First-principles data

CaCrOTe (space group Pmn21) by HSE06 hybrid DFT -> total magnetic moment per atom 0.1 μB/atom
Li2SnGeBr6 (space group R3) by r2SCAN meta-GGA (remark: doubtful: this method may have relaxed the cell to another structure than the given one) -> conduction-band effective mass 1.01 m_0
Bi2CuRuO6 (space group R3, no. 146), external pressure of 2 GPa by DFT (PBEsol) (remark: not the ground state; doubtful) -> unit cell dimension c 13.34 Å
Al3PAs2 (space group I-4m2, no. 119) by HSE06 hybrid DFT -> lowest zone-center optical phonon frequency (negative if imaginary) 99.20 1/cm